Calculated properties

| Crystal | Symmetry | Case | Functional | Result |
|---|---|---|---|---|
| Ge1 H1 La1 Zn1 | P3m1 | - | hybrid DFT (HSE06) | theoretical electronic band gap 0.54 eV |
| Li1 P1 Sr1 | P6$_{3}$/mmc | (10$\bar{1}$1) slab | r2SCAN+rVV10 | IP 2.59 eV |
| Bi1 Cl4 K1 | P$\bar{1}$ | - | r2SCAN+rVV10 | mass density 3.84 g/cc; energy above the convex hull of competing phases 17 meV/atom; cohesive energy of the solid 3.05 eV atom⁻¹ |
| O3 W1 | R$\bar{3}$c | - | r2SCAN with the gap of HSE06, with independent particles | k (film, λ = 248 nm) 1.51; film n at 248 nm 2.43 |